We ran DFT-r2SCAN on Li_Zn-Li_Zn in ZnGaInO4 [P2/m] (ordered cation arrangement, net magnetization 0 μB (q = 0), 1 μB (q = -1), local-minimum rather than ground-state structure for q = -1) (remark: one vibration describes it poorly; less sure for a partly filled level; one charge would lose its carrier to a band; such values missed their lab check) and found that its effective mode energy in charge state 0, one-dimensional 0/-1 configuration coordinate is 69 meV and its effective mode energy in charge state -1, one-dimensional 0/-1 configuration coordinate is 41 meV.
We ran HSE06-D3(BJ)//r2SCAN+rVV10 on the reaction O-H* + InMe2(dmp) → O-InMe(dmp)* + CH4 (first ligand exchange; dmp = 3-dimethylaminopropyl) on hydroxylated α-phase Al2O3(0001) at 15.3 bridging OH per nm² (periodic cell with a 1.37 nm² cross section) (remark: r2SCAN+rVV10 missed its lab check on barriers) and found that its energy barrier relative to the adsorbed reactants is 1.10 eV, its energy of the transition state with respect to the infinitely separated reactants is -0.13 eV, its back-reaction barrier from the surface-bound products is 1.51 eV and its overall E_a (max. rise from any state to a later state, incl. desorption) is 1.10 eV.
We ran r2SCAN+rVV10 on pristine p(2×2)-reconstructed Si0.5Ge0.5(100) slab with tilted dimers after Cl adsorption at 8.2 per nm² (lateral cell area of 1.23 nm²) (remark: a rebuilt layer, which a real surface needn't reach; from a provisional projection; one random arrangement of the alloy) and found that its ⟨ICOHP⟩ before modification (intact back bonds to Ge and Si, surface Si receiving 1 added Cl) is -5.51 eV and its post-modification mean ICOHP of intact back-bonds to Ge and Si at surface Si sites with 1 added Cl is -5.23 eV.
We ran HSE06 on r2SCAN geometries on InGaZnO4:Tl (R3m, 11.1% substitution on the Zn site, [Tl] = 1.4×10²¹ cm⁻³) (host crystal with unmixed Ga and Zn layers at its undoped r2SCAN lattice constants, regularly spaced neutral dopants, without spin-orbit effects) (remark: not checked against measurements) and found that its change in VBM energy due to doping, with the host atom cores as reference is -0.091 eV, its unfolded spectral weight of the valence band maximum is 91 %, its fraction of the valence band edge state on thallium is 0.9 %, its ΔE_C on doping (host-core aligned) is -0.440 eV, its conduction-band-edge spectral weight after doping is 86 % and its percentage contribution of thallium to the conduction band minimum (CBM) is 12 %.
We ran r2SCAN molecular dynamics on the recoil ejection of TiCl4 from the surface of initially bare TiN(100), then modified (N replaced by 3 Cl: 2.8 per nm²) (kick along the outward normal to the group TiCl4 as a whole with ligands that it shared with its neighbours, which has 1 Ti-N and 4 Cl-Ti bonds to the surface and whose Ti lies 0.48 Å below the highest atom, 0.71 nm² cell at 0 K, one trajectory after a recoil of 8.415 eV) and found that its TiCl4 kinetic energy perpendicular to the surface at 19.22 fs is 6.28 eV, its TiCl4 kinetic energy perpendicular to the surface at 41.68 fs is 4.10 eV, its TiCl4 kinetic energy perpendicular to the surface at 66.94 fs is 2.71 eV, its TiCl4 kinetic energy perpendicular to the surface at 100.62 fs is 1.78 eV and its TiCl4 kinetic energy perpendicular to the surface at 139.92 fs is 1.49 eV.
We ran PBE0-D3(BJ)/SMD//B3LYP-D4 on Si–H bond oxidation in SiH(OH)2-H by aqueous peracetic acid (PAA) (microsolvated by 3 additional H2O, etchant at 1 M, multistep oxidative route, not the lowest identified) (remark: this method missed its lab check) and found that its ΔG‡(25 °C, largest rise from reactants or any earlier minimum) is 82.0 kJ/mol.
When an O atom (bonded to 4 In; 2.75 Å from the defect) at an O vacancy with one H 2.5 Å away (charge -1; as H on metal; the missing O was bonded to 3 In; the metals nearest to the vacant site are In at 1.7 Å, In at 2.0 Å, In at 2.5 Å, In at 3.3 Å and In at 4.0 Å) in amorphous In2O3 is calculated with DFT-r2SCAN (remark: not checked against measurements; a learned potential made the glass; it may ionize in a larger cell; metals trap two of the electrons, and in HSE06 such forms are almost never as stable as charge +1; without the cell's charged background, about 0.2 eV higher per unit of positive charge; with the core hole its sign may differ), the initial-state chemical shift of the O 1s binding energy from its mean in the defect-free film is -0.01 eV and the O 1s BE shift (initial state only, same atom, defective minus pristine) is 0.35 eV.
We ran harmonic transition-state theory on optB88-vdW//rev-vdW-DF2 on the reaction Ir(EtCp)(chd)* → Ir(EtCp)* + chd* on Ir(111) precovered with 5.6 NH per nm² (1.61 nm² cell, chd: 1,3-cyclohexadiene) (remark: the same calculation in rev-vdW-DF2 missed its lab check on clean surfaces' barriers; the layer rearranges into a lower form than its reference; the surface itself rearranges; counts from the reactant's rearranged layer; the top may be too high, as its layer is in a higher form than the reactant's; the search may have missed a lower arrangement of the layer; DFT didn't follow the whole path; may be too fast, as any rise to the separated fragments isn't counted) and found that its log10 of the rate constant of the forward reaction in s⁻¹ at 200 °C is -8.0, its log10 of the rate constant of the forward reaction in s⁻¹ at 300 °C is -4.2 and its log10 of the rate constant of the forward reaction in s⁻¹ at 400 °C is -1.6.
When an ordered monolayer of the carboxylic acid C9H18O2 (R-COOH → RCOO* + ½ H2, R = octyl) on bare Al(111) (3.63 molecules per nm², 1 per cell) is calculated with optB88-vdW on rev-vdW-DF2 geometries (remark: this kind of calculation missed its lab check; such changes were mostly too negative; noisy by about 0.05 eV; a thicker slab binds a little more weakly), the ΔWF upon coating is -1.46 eV.
We ran DFT-HSE06 on Cu_i-Sn_Hf in monoclinic HfO2 [P21/c] (charge +2, spin 1/2, about C1 symmetry, nucleus: O with 1 Cu at 1.91 Å and 3 Hf at 2.15 to 2.21 Å, 1.91 Å from the atom with the most spin) and found that its atomic p spin population ρ_p (PAW sphere) is 0.077 electrons.
When Te on Si's site next to interstitial C in diamond cubic Si [Fd-3m] (net spin 1 μB at charge +1 and 0 μB at charge 0) is calculated with HISS (remark: such values missed their lab check), the lattice relaxation energy in charge state +1, starting from the relaxed structure of charge state 0 is 0.12 eV, the electron–phonon coupling strength (Huang–Rhys factor) in charge state +1, from the geometry of charge state 0 is 4.0, the effective mode energy in charge state +1, one-dimensional +1/0 configuration coordinate is 31 meV, the lattice relaxation energy in charge state 0, starting from the relaxed structure of charge state +1 is 0.12 eV, the electron–phonon coupling strength (Huang–Rhys factor) in charge state 0, from the geometry of charge state +1 is 3.9 and the effective mode energy in charge state 0, one-dimensional +1/0 configuration coordinate is 31 meV.
We ran rev-vdW-DF2 on an ordered monolayer of the carboxylic acid C13H10O2 (R-COOH → RCOO* + ½ H2, R = biphenyl-4-yl) on Pt(111) (clean surface) (4.28 molecules/nm², 2 per cell) (remark: not checked against measurements) and found that its energy change per molecule on reaction of the gas with the uncoated surface (negative if energy is released) is -0.89 eV, its area-normalized reaction energy with respect to the uncoated substrate and the vapor (negative values favorable) is -3.8 eV/nm² and its φ (uncoated substrate) is 5.98 eV.
We ran DFT-PBEsol on AlAs [F-43m] (sheared along [-1-12] on (111), cell otherwise free to relax) (remark: not checked against measurements; in r2SCAN an instability sets in before the peak) and found that its critical engineering shear strain at the stress peak is 28 %.
When an O atom (bonded to 2 In and 2 Zn; 2.94 Å from the defect) at interstitial H (charge -1; as a hydroxyl; nearest metals Zn at 2.3 Å, Zn at 2.3 Å, Zn at 2.6 Å, In at 2.6 Å and In at 2.6 Å) in amorphous In-Zn-O with In:Zn = 1:5 is calculated with HSE06 on r2SCAN geometries (remark: such values missed their lab check; a learned potential made the glass; metals trap two of the electrons, and in HSE06 such forms are almost never as stable as charge +1), the ¹⁷O quadrupolar coupling constant C_Q is 3.41 MHz.
When substitutional Na on the Cd site at the Cd-core 30° Shockley partial in CdTe [F-43m] (Burgers vector 1/6⟨112⟩, line along ⟨110⟩, glide plane (111), core structure: glide set, unreconstructed, one defect per 18.5 Å of line) is calculated with DFT-r2SCAN (remark: this method missed its lab check in Si; includes the potential of a charged line, which depends on the cell), the binding energy to the dislocation in charge state -1 (positive = attractive) is 0.69 eV.
We ran rev-vdW-DF2 on an ordered monolayer of the aminosilane C8H21NSi (O-H* + R-SiMe2(NMe2) → O-SiMe2R* + HNMe2, R = butyl) on 4H-SiC (0001) bearing a single OH on each uppermost Si atom (3.05 molecules/nm², 1 per cell) (remark: not checked against measurements; on the hexagonally stacked one of this polytype's two terraces; the reference surface relaxed to a lower form) and found that its energy change per molecule on reaction of the gas with the uncoated surface (negative if energy is released) is -0.37 eV and its area-normalized reaction energy with respect to the uncoated substrate and the vapor (negative values favorable) is -1.1 eV/nm².
When Hf on Sb's site in orthorhombic Sb2Se3 [Pnma] (on the 4c site with 5 Se neighbours at a mean 2.84 Å, in the growth that favours it most, with chemical potentials relative to the elements of -3.67 eV for Hf and 0 eV for Sb) is calculated with r2SCAN+rVV10 with HSE06 band edges (remark: not checked against measurements), the defect formation energy of the +1 charge state for E_F at the valence band edge is 0.06 eV, the defect formation energy of the -1 charge state for E_F at the valence band edge is 2.46 eV and the formation energy (E_F = E_g/2) is 0.76 eV.
When vacancy-mediated migration of Zn in AlRh [Pm-3m] (on the Al sublattice, in a pair with one Al vacancy) is calculated with RPBE on r2SCAN geometries (remark: the same calculation in r2SCAN missed its lab check), the E_a for diffusion at constant c_v is 1.98 eV.
We ran DFT-r2SCAN on a Zn atom (bonded to 4 O; 3.95 Å from the defect) at interstitial H (charge -1; as a hydroxyl; nearest metals Zn at 2.6 Å, Zn at 2.6 Å, Zn at 2.6 Å, Ga at 2.6 Å and Zn at 2.8 Å) in amorphous oxide with a metal composition of In:Ga:Zn = 1:3:6 (remark: such values missed their lab check; a learned potential made the glass; it may ionize in a larger cell; metals trap two of the electrons, and in HSE06 such forms are almost never as stable as charge +1; includes a lasting rearrangement of the glass) and found that its ⁶⁷Zn quadrupole coupling C_Q (eQV_zz/h) is -25.5 MHz and its η (EFG) is 0.50.
When a neutral Se atom on As's site in GaAs (111)B (clean, 2x2 reconstruction) (1.66 nm² slab cell) is calculated with RPBE//r2SCAN+rVV10 (remark: r2SCAN+rVV10 missed its lab check; includes a rearrangement of the surface), the energy change on moving the solute from the fifth atomic layer to a top-layer site that carries an adatom (negative if favourable) is -0.33 eV.
When a C atom (bonded to O and 2 C, and to N of the surface) of intact adsorbed acetylacetone (enol) on bare GaN (10-10) substrate (θ = 1.01 nm⁻²) is calculated with r2SCAN ΔSCF on r2SCAN+rVV10 geometries (remark: not checked against measurements; at best metastable, as a reacted form is lower), the C 1s BE relative to C coordinated to O and 2 C in acetylacetone vapor (1.31, 1.38 and 1.49 Å from the adjacent heavy atoms) is -0.64 eV, the initial-state part of the C 1s shift (relative to C bonded to O and 2 C in gaseous Hacac, 1.31, 1.38 and 1.49 Å from its heavy neighbours) is 0.92 eV and the final-state (screening) part of the C 1s shift (relative to C bonded to O and 2 C in gaseous Hacac, 1.31, 1.38 and 1.49 Å from its heavy neighbours) is -1.56 eV.
When an N atom (bonded to H and 2 C, and to Mo of the surface) of intact adsorbed HNEt2 on bare Mo(110) (coverage 0.89 per nm²) is calculated with RPBE ΔSCF on r2SCAN+rVV10 geometries (remark: not checked against measurements), the core-level N 1s binding-energy shift (relative to N bonded to H and 2 C in gaseous HNEt2, after adding the adsorbate-free surface's work function) is -0.11 eV.
We ran r2SCAN+rVV10 on the ZrSe2(1L)/Al2Se3(1L) stack (polar Al2Se3, α-In2Se3 prototype) (1×1 on 1×1 unit cells, mismatch taken up by the polar layer, its dipole directed away from ZrSe2, which is on the side with sixfold coordination) (remark: not checked against measurements) and found that its ΔE_v (ZrSe2 edge minus polar-layer edge) is 1.005 eV, its vacuum-aligned VBM of ZrSe2 (vacuum taken below the polar layer) is -4.048 eV, its E_CBM(ZrSe2) − E_CBM(polar layer) is -0.291 eV and its E_CBM(ZrSe2) − E_vac(below the polar layer) is -3.228 eV.
When Mg_Hf in an amorphous HfO2/amorphous SiO2 stack between TiN(001) electrodes with 1.7 excess O per nm² (interface 1 (with the amorphous HfO2), 2.5 Å from the electrode's outermost plane, site with 1 N + 6 O neighbours, 8.6×10¹³ per cm²) is calculated with LAK (remark: one site in one model), the defect-induced gain in Bader electrons of the electrode is -0.89 and the net Bader charge of the Mg atom is 1.75 e.
We ran PW6B95-D3(BJ)//ωB97X-D3(BJ) on the gas-phase abstraction WH2Cp2 + CF3 → WHCp2 + CHF3 (remark: the same calculation in ωB97M-V missed its lab check on activation energies; strong spin-orbit coupling is left out) and found that its enthalpic barrier at 298 K from infinitely separated reactants along the doublet reaction path is -13.8 kJ/mol.
We ran RPBE on r2SCAN geometries on vacancy-mediated migration of In in TaN [P-62m] (on the Ta sublattice, in a pair with one Ta vacancy) (remark: not checked against measurements; may not be converged with the cell's size) and found that its vacancy–solute binding energy, positive for attraction is -0.25 eV.
When polar o-Hf0.5Zr0.5O2 co-doped with cation-site Sc (3.12%) and anion-site H (1.56%) (relaxed lattice parameters and positions (zero stress), one Zr16Hf15ScO63H SQS, no configurational averaging) is calculated with DFT-HSE06 (remark: not checked against measurements), the cell length a is 5.251 Å, the lattice parameter b is 5.044 Å and the lattice parameter c is 5.074 Å.
When the reaction Si-O + H2 → Si-H + H-O of one molecule with one Si-O bond in vitreous Zn2SiO4 (single typical site, bond length 1.6 Å, target Si coordination: 4 O, leaving O coordination: 1 Si and 2 Zn, angles to the bond at O: 96°, 149°) is calculated with r2SCAN+rVV10 (remark: not checked against measurements; a learned potential made the glass; the search is unsure in glasses with a metal), the pre-reactive complex energy relative to the separated reactants (free molecule and empty glass) is 0.09 eV.
When anion-doped polar o-ZrO2 with 3.12% of the anion sites occupied by N and 1.56% of the O sites vacant as charge compensation ((111) film at 0% biaxial strain, Zr32O61N2 cell, lowest unconstrained path found for polarization reversal in 32 formula units) is calculated with r2SCAN+rVV10, the volume per cation site at the transition state is 33.95 Å³ and the calculated bandgap energy (at the transition state) is 3.9 eV.
When Hf_Si-Hf_Si in beta-Si3N4 [P63/m] (charge -1, spin 1/2, about C1 symmetry, nucleus: Si with 4 N at 1.68 to 1.75 Å, 3.0 Å from the atom with the most spin) is calculated with DFT-HSE06 (remark: the isotropic part lacks core polarization), the ²⁹Si A-tensor principal component of least magnitude is 0.01 MHz, the intermediate-magnitude principal value of the ²⁹Si hyperfine tensor is 0.38 MHz and the ²⁹Si HF tensor principal value A_ii (largest in magnitude) is -8.71 MHz.
We ran r2SCAN ΔSCF on HSE06 geometries on a Si atom (bonded to 3 N at 1.70 to 1.71 Å and 1 Sb at 2.62 Å; bonded to the added Sb; 4.7 Å into the amorphous Si3N4 from the other interface) at a Si dangling bond (backed by three N) with Sb in place of the Si (charge -2; 6.5 Å into the amorphous Si3N4 from the interface) in a stack of SiO2 over Si3N4 (remark: atoms' shifts narrowly missed their lab check; one small model of the interface; the defect has rebonded away from its first site; the frozen core made Si's shifts 12% too large in test molecules) and found that its ΔBE(Si 2p) vs. the interior mean of defect-free amorphous Si3N4 is -2.45 eV.
When an O atom (neighbours In at 2.09 Å (which has 6 O), In at 2.17 Å (6 O), In at 2.22 Å (6 O)) in amorphous In-Ga-O with In:Ga = 2:1 (defect-free quenched configuration #8, spectral broadening 1 eV, measured ZnO peak used as the energy calibration standard) is calculated with r2SCAN with half a core hole (remark: not checked against measurements; a learned potential made the glass), the peak absorption cross section at the oxygen K edge (1st peak out of 3) is 1.03 Mb, the O K-edge absorption cross section at the 2nd of 3 peaks is 0.83 Mb and the σ_peak (O K-edge XAS, peak 3 of 3) is 0.82 Mb.